Computed values

Crystal; Space group; Case; Functional; Quadrupole coupling eQVzz/h of ⁶⁹Ga [MHz]; Field-gradient asymmetry η; Net spin on the atom (in its Voronoi cell) [electrons]; Net s spin on the atom (in its PAW sphere) [electrons]; Net p spin on the atom (in its PAW sphere) [electrons]; Net d spin on the atom (in its PAW sphere) [electrons]
wurtzite GaN; P63mc, no. 186; Mn_Ga–F_i, charge 0, spin 3/2, about Cs symmetry, nucleus: Ga with 4 N at 1.93 to 1.96 Å, 3.19 Å from the atom with the most spin, mean of 2 alike; DFT-HSE06; 7.60; 0.67; 0.003; 0.003; 0.002; -0.003